First-principles data

r2SCAN + SOC gives positive charge carriers (holes) in Ge2OF5 [C2/m] a Seebeck coefficient at 600 K (doping 1e+18 per cm³) of 775 μV/K, a Seebeck coefficient at 600 K (doping 1e+19 per cm³) of 576 μV/K, a Seebeck coefficient at 600 K (doping 1e+20 per cm³) of 377 μV/K and a Seebeck coefficient at 600 K (doping 1e+21 per cm³) of 175 μV/K.

r2SCAN meta-GGA gives Cu4Tb3Si4 [Immm] a plasma energy of 3.2 eV, a root mean square Fermi speed of 0.57 ×10⁶ m/s, a coupling weighted logarithmic mean phonon energy of 18 meV, a coupling weighted root mean square phonon energy of 24 meV, a lambda times mean square phonon energy of 99 meV² and a phonon energy below which half of lambda lies of 16 meV.